compound	case	method	remark	result
clean (001) face of HfO2 in the monoclinic phase	surface O atom (bonded to 2 Hf, and to N of the adsorbate; 0.3 Å below the adsorbate-free surface's top heavy atom) beside intact adsorbed N2O, adsorbed at an areal density of 0.95/nm²	HSE06 ΔSCF on r²SCAN+rVV10 geometries	its lab check passed, but had no case like this; the surface is metastable, as it has a lower form	O 1s BE (vs. E_vac of the adsorbate-free surface, one-point calibration to experiment) 538.09 eV; O 1s BE shift from the substrate signal 2.04 eV
amorphous HfO2 capacitor with TiN(111) electrodes and 5.2 excess O atoms per nm²	O atom (bonded to 2 Hf at 2.06 to 2.33 Å and 3 Ti at 2.22 to 2.36 Å; 1.4 Å outside the electrode's outer plane) in a stack	LAK ΔSCF on r²SCAN geometries	atoms' shifts narrowly missed their lab check; one small model of the interface; the stack has a lower, rebuilt form; the oxide's binding energies are probably too high	Fermi-level-referenced O 1s binding energy (calibrated with one measured line) 532.01 eV
ZnO(0001) (wurtzite, hydroxylated, 5.6 bridging OH/nm²)	O atom (bonded to C, and to 2 Zn of the surface) of intact adsorbed hexafluoroacetylacetone (enol), adsorbed at an areal density of 0.92/nm²	PBEsol ΔSCF on r²SCAN+rVV10 geometries	its lab check passed, but had no case like this; the slab has an unscreened polarization field; the slab's own field lowers the top's lines by roughly 0.2 eV against the substrate's; a bond of the surface opens	O 1s BE (vs. E_vac of the adsorbate-free surface, one-point calibration to experiment) 534.62 eV; O 1s BE shift from the substrate signal 1.09 eV
clean InP(110)	O atom (bonded to P of the surface) of reacted N2O (split into N2 (with no bond to the surface) and O (on P)), adsorbed at an areal density of 0.68/nm²	r²SCAN ΔSCF on r²SCAN+rVV10 geometries	its lab check passed, but had no case like this; other products may be lower	O 1s BE (vs. E_vac of the adsorbate-free surface, one-point calibration to experiment) 534.07 eV
(2×2) adatom and rest-atom reconstruction of bare Si(111)	O atom (in C2H4O2; bonded to H and C) of reacted acetic acid (inserted into a surface Si-Si bond), adsorbed at an areal density of 0.65/nm²	HSE06 ΔSCF on r²SCAN+rVV10 geometries	the real surface's full reconstruction is left out; other products may be lower	O 1s BE (vs. E_vac of the adsorbate-free surface, one-point calibration to experiment) 536.58 eV
clean Pt(111)	O atom (bonded to H, and to 2 Pt of the surface) of intact adsorbed OH, adsorbed at an areal density of 0.94/nm²	r²SCAN ΔSCF on r²SCAN+rVV10 geometries	-	O 1s core-level binding energy relative to E_F (calibrated against one experimental peak) 530.41 eV
clean Cu(111)	O atom (bonded to P, and to Cu of the surface) of intact adsorbed BuPO3H2, adsorbed at an areal density of 0.67/nm²	PBEsol ΔSCF on r²SCAN+rVV10 geometries	its lab check passed, but had no case like this	O 1s core-level binding energy relative to E_F (calibrated against one experimental peak) 531.34 eV
orthorhombic Hf0.5Zr0.5O2 sandwiched between two TiN(111) electrodes	O atom (bonded to 2 Ti at 2.14 to 2.33 Å and 3 Zr at 2.22 to 2.37 Å; 2.4 Å from the defect's centre; 1.5 Å outside the electrode's outer plane that the polarization points towards) at a Ti vacancy (in the electrode's outer plane that the polarization points towards) in a stack	PBEsol ΔSCF on r²SCAN geometries	atoms' shifts narrowly missed their lab check; one small model of the interface; atoms move off their sites; the stack's own moments are left out; the oxide's binding energies are probably too high	Fermi-level-referenced O 1s binding energy (calibrated with one measured line) 531.41 eV
amorphous InGaZnO4 with 6.9 OH groups/nm²	surface O atom (bonded to Ga, and to Si of the adsorbate; 0.3 Å below the adsorbate-free surface's top heavy atom; one of 2 alike) beside the adsorbed product of the step O-H* + O-SiH(NMe2)2* → (O)2SiH(NMe2)* + HNMe2 (earlier: SiH(NMe2)3 binds at O-H and loses NMe2 as HNMe2), adsorbed at an areal density of 0.86/nm²	HSE06 ΔSCF on r²SCAN+rVV10 geometries	its lab check passed, but had no case like this; one small patch, and a learned potential made the glass; the surface is metastable, as it has a lower form; the product may have lower forms	O 1s BE (vs. E_vac of the adsorbate-free surface, one-point calibration to experiment) 535.56 eV; O 1s BE shift from the substrate signal 1.03 eV
(101) surface of α-cristobalite SiO2 with a single-silanol density of 4.9 nm⁻²	O atom (in C2H6ClO3Si; bonded to O and Si) of the adsorbed product of the step O-SiMe2Cl* + O3 → O-SiMeCl(OOOMe)* (earlier: SiMe2Cl2 binds at O-H and loses Cl as HCl), adsorbed at an areal density of 0.61/nm²	r²SCAN ΔSCF on r²SCAN+rVV10 geometries	its lab check passed, but had no case like this; the product may have lower forms; less sure, as electrons probably drifted into a level that the hole pulls down	O 1s BE (vs. E_vac of the adsorbate-free surface, one-point calibration to experiment) 538.80 eV; O 1s BE shift from the substrate signal 0.82 eV; final-state component of the O 1s CLS (referenced to the substrate line) -0.54 eV
OH-terminated α-Al2O3(0001) with terminal and bridging OH densities of 5.1 and 5.1 nm⁻², respectively	surface O atom (bonded to 2 H and Al; donating an H bond to O; 0.3 Å below the adsorbate-free surface's top heavy atom) beside intact adsorbed pyridine, adsorbed at an areal density of 0.73/nm²	PBEsol ΔSCF on r²SCAN+rVV10 geometries	a bond of the surface opens	O 1s BE (vs. E_vac of the adsorbate-free surface, one-point calibration to experiment) 539.17 eV; O 1s BE shift from the substrate signal 2.66 eV
clean Ru(0001)	O atom (bonded to P, and to Ru of the surface) of intact adsorbed BuPO3H2, adsorbed at an areal density of 0.63/nm²	r²SCAN ΔSCF on r²SCAN+rVV10 geometries	its lab check passed, but had no case like this	O 1s core-level binding energy relative to E_F (calibrated against one experimental peak) 531.42 eV